{"compound": "reduced-density amorphous InGaZnO₄ (ρ = 5.53 g cm⁻³)", "system": "O atom (neighbours Ga at 1.90 Å (which has 4 O), Zn at 2.09 Å (4 O), In at 2.14 Å (4 O), In at 2.58 Å (6 O); 4.12 Å from the defect) at an O vacancy holding one H (charge 0; as H on metal; the missing O was bonded to 1 In, 1 Ga and 1 Zn; nearest metals Zn at 1.8 Å, In at 2.4 Å, Ga at 2.8 Å, In at 3.2 Å and Zn at 3.4 Å)", "method": "HSE06 on r2SCAN geometries", "remark": "not checked against measurements; a learned potential made the glass; it may ionize in a larger cell; this form is never the stable one in HSE06", "one-third of the trace of the ¹⁷O hyperfine tensor [MHz]": -74.4, "oxygen-17 principal hyperfine parameter A of smallest magnitude [MHz]": -65.1, "principal ¹⁷O hyperfine coupling constant of intermediate magnitude [MHz]": -65.4, "¹⁷O hyperfine tensor eigenvalue of greatest magnitude [MHz]": -92.8}